First-principles data

[RPBE ΔSCF on r2SCAN+rVV10 geometries] bare RuAl(110), Cl atom (bonded to Al and 2 Ru of the surface; one of 2 alike) of reacted SnCl4 (split into Cl2Sn (on Ru) and 2 × Cl (on Al and Ru)), coverage 1.00 per nm² (remark: its lab check passed, but had no case like this; other products may be lower): chlorine 2p3/2 electron binding energy below the Fermi level after calibration against a single experimental peak = 198.90 eV